DFT results

r2SCAN+rVV10 run on bare β-Si3N4(0001), reaction HfCl4 → HfCl3* + Cl* (dissociative adsorption), 1.50 nm² cell (remark: other bonds change too; the saddle covers only a later part of the step) finished: d(Hf–N) at the TS (bond formed) = 2.18 Å, d(Cl–Si) at the TS (bond formed) = 2.64 Å, TS bond length of the Hf–Cl bond that is cleaved = 4.04 Å, ν_i(TS), lower bound = 181 cm-1